initially bare TiN(100), then modified (N replaced by O: 8.4 per nm²), recoil ejection of TiO3 from the surface, kick along the outward normal to the group TiO3 as a whole with ligands that it shared with its neighbours, which has 2 Ti-N and 12 O-Ti bonds to the surface and whose Ti lies 0.36 Å below the highest atom, 0.71 nm² cell at 0 K, one trajectory after a recoil of 23.21 eV, the departing fragment being the kicked atoms with any ligands that hung on them, less any that have broken away by r²SCAN molecular dynamics → F_max, restoring force on the departing fragment 7.97 eV/Å, rise of the departing fragment at the greatest force 1.76 Å